Calculated properties

HSE gives W2Mo in Cmcm, no. 63 a density of states within about 0.2 eV of the Fermi level of 0.370 states/eV per atom. HSE predicts that Ta5Mn4Ni in P4/mmm, no. 123 has an energy of formation of 0.29 eV per atom. HSE predicts that Y6GeTe3Se2 in C2/m has a volume of 26.7 Å³ per atom. rVV10 predicts that Ag2GeSSe2 in Cmc2_1, no. 36 (remark: doubtful: it includes the strain energy of another functional's geometry) has an energy of formation of -0.17 eV per atom.